DFT results

Ge4SeS3 in P-1, no. 2, Rh at the Ge position (RhGe), an ordered alloy, on the 2i site with 2 S + 1 Se neighbours at a mean 2.48 Å by HSE06 hybrid DFT (remark: a lower state may be missing) -> most positive thermodynamically stable charge state 1 e, lowest value of q among the stable charge states -3 e
3C-GaP, Li at the Ga position (LiGa) by DD-RSH-CAM (remark: a further charge may be stable) -> most positive thermodynamically stable charge state 0.00 e, lowest value of q among the stable charge states -2 e
Al8SbAs7 in F-43m, no. 216, Ru interstitial (Ru_{i}), an ordered alloy by r2SCAN with HSE06 band edges (remark: a lower state may be missing) -> most positive thermodynamically stable charge state 2 e, lowest value of q among the stable charge states 0.00 e
gallium aluminum arsenide Ga7AlAs8 in F-43m, no. 216, W interstitial (W_{i}), an ordered alloy by r2SCAN with HSE06 band edges (remark: a lower state may be missing; a further charge may be stable) -> most positive thermodynamically stable charge state 2 e, lowest value of q among the stable charge states 0.00 e